- thorium ditelluride in P4/nmm, spin-restricted: r2SCAN+rVV10 density 8.35 g/cm³, cohesive energy 5.12 eV/atom
- intermetallic Ni2Cu2Al in I4/mmm: DFT (PBEsol) density 8.00 g/cm³, states at Fermi level 0.36 per eV per atom